{"formula": "Y2ZnGeN4", "sg": "I-4", "xc": "B1WC", "computed smallest direct gap [eV]": 3.303}
{"formula": "PNO", "sg": "Cc", "case": "+1% biaxial strain in the (001) plane", "xc": "PET-OMat-S+D3(BJ) (machine-learned potential)", "volume [Å³ per atom]": 12.6}
{"formula": "YV2Ga2 intermetallic", "sg": "I4/mmm", "case": "external pressure of 15 GPa", "xc": "r²SCAN", "volume [Å³ per atom]": 15.7}
{"formula": "PbCdSn2Te2Se2", "sg": "Pmmm", "xc": "r²SCAN", "mean distance from Te to its 6 nearest neighbours [Å]": 3.085}
{"formula": "bismuth tantalum oxide (BiTaO4)", "sg": "I4_1/a", "xc": "PET-MAD-S 1.6 (machine-learned potential)", "lowest optical phonon at the zone centre (negative if imaginary) [cm⁻¹]": 56.05}
{"formula": "rhodium germanide (RhGe2)", "sg": "Fm-3m", "xc": "r²SCAN", "lowest optical phonon at the zone centre (negative if imaginary) [cm⁻¹]": 162.1}
{"formula": "ZrScRh10 intermetallic", "sg": "C2/m", "case": "uniaxial [100] strain of -2.25%", "xc": "PET-OMAD-S (machine-learned potential)", "remark": "without LO-TO splitting", "top optical phonon [cm⁻¹]": 263}
{"formula": "TaIrNiAl", "sg": "R3m", "xc": "GGA-PBEsol", "density of states within about 0.4 eV of the Fermi level [states/eV per atom]": 0.693, "highest zone-centre vibration of the computed cell [cm⁻¹]": 321.1}